DFT results

* InMg4Pt2Si (P-6m2): r2SCAN states at the Fermi level 0.16 per eV per atom
* Al4NbTi5 (P4/mmm): r2SCAN states at the Fermi level 0.61 per eV per atom
* MgRh3Sn2 (Cmmm): r2SCAN states at the Fermi level 0.30 per eV per atom
* GaInMg4 (P4/mmm): r2SCAN states at the Fermi level 0.42 per eV per atom
* Cu3F12LaLi4 (Im-3): r²SCAN+U states at the Fermi level 0.76 per eV per atom
* Sr2CoCuN (P4/mmm): r2SCAN states at the Fermi level 0.45 per eV per atom
* Dy4Ge6Ir7 (Im-3m): r2SCAN states at the Fermi level 0.30 per eV per atom
* Ni2Se6Ta (C2/m): r²SCAN+rVV10 states at the Fermi level 0.35 per eV per atom
* BiIn3Mg (P-1): r²SCAN+rVV10 states at the Fermi level 0.39 per eV per atom
* Cu4Zn (I4/m): r2SCAN states at the Fermi level 0.27 per eV per atom
* Ag6BaIn4 (P-6): r2SCAN states at the Fermi level 0.46 per eV per atom
* Ag2MgPd6 (P4_2/mnm): r2SCAN states at the Fermi level 0.68 per eV per atom
* PdBr3F (C2/m): r2SCAN states at the Fermi level 0.21 per eV per atom
* Au2Ge2Sr (P4/nmm): r2SCAN states at the Fermi level 0.35 per eV per atom
* Mo (molybdenum): r2SCAN states at the Fermi level 0.55 per eV per atom
* NiScZnZr (F-43m): r2SCAN states at the Fermi level 0.84 per eV per atom
* AlGa3Zn3 (R-3): r2SCAN states at the Fermi level 0.33 per eV per atom
* Ca2Ni6PSi (R-3m): r2SCAN states at the Fermi level 0.46 per eV per atom
* Pd4Si2Y (P4_2/mnm): r2SCAN states at the Fermi level 0.45 per eV per atom
* HgPr (Pm-3m): r2SCAN states at the Fermi level 1.01 per eV per atom
* CoNb2Zr (P2_1/m): r2SCAN states at the Fermi level 1.00 per eV per atom
* Nb5NiRu6 (Immm): r2SCAN states at the Fermi level 0.68 per eV per atom
* SrBi2 (P21/m): r²SCAN+rVV10 states at the Fermi level 0.23 per eV per atom
* Y4Au5Zn3 (Pm): r2SCAN states at the Fermi level 0.57 per eV per atom